monoclinic Cd3Mg2Se2Te3 [Cm] by HSE06 → a-axis length 14.86 Å, unit-cell parameter b 4.485 Å, length of lattice vector c 10.96 Å, crystallographic density Dx 4.859 g cm⁻³, mean NN distance 2.687 Å, angle between the a and c axes of the conventional cell 119.9 deg
MoPd7 [Fmmm], Cu substituting for Pd (next to 2 Mo and 10 Pd), 1 in 28 by r2SCAN → substitution energy E_sub 0.2 eV
(001) tetragonal ZrCu4S4 surface [I-42m], 5.3 Å film by MACE-MPA-0 (machine-learned potential) → surface energy per unit area 0.4 J/m^2
(11-20) rhombohedral FeLaSi2 surface [R-3m], 5.9 Å film by v2-sregTM (remark: doubtful) → mean density of states in a window of roughly ±0.2 eV centred on EF 1.017 states/eV per atom